First-principles data

With r2SCAN+SOC, we obtain for holes in CsClO3 (space group R3m) a Seebeck coefficient at 900 K (doping 1e+18 per cm³) of 808 μV/K, a Seebeck coefficient at 900 K (doping 1e+19 per cm³) of 610 μV/K, a Seebeck coefficient at 900 K (doping 1e+20 per cm³) of 412 μV/K and a Seebeck coefficient at 900 K (doping 1e+21 per cm³) of 216 μV/K.
With r2SCAN+SOC, we obtain for electron carriers in CdC2H3PO3·H2O (space group #31) a Seebeck coefficient at 600 K (doping 1e+18 per cm³) of -733 μV/K, a Seebeck coefficient at 600 K (doping 1e+19 per cm³) of -535 μV/K, a Seebeck coefficient at 600 K (doping 1e+20 per cm³) of -337 μV/K and a Seebeck coefficient at 600 K (doping 1e+21 per cm³) of -145 μV/K.